Computed values

Within r2SCAN, intergranular ruthenium diffusion along the Σ3(111)[1-10] symmetrical tilt boundary in fcc rhodium (remark: this method missed its lab check) is found to have an excess energy of Ru on a substitutional site over the most favorable Ru configuration there of 0.00 eV and an energy difference between the substitutional Ru–vacancy pair on Rh sites and the most stable state of Ru there of 1.58 eV. Within r2SCAN, Ru lattice diffusion in face-centred cubic Ir (remark: this method missed its lab check) is found to have an excess energy of Ru on a substitutional site over the most favorable Ru configuration there of 0.00 eV.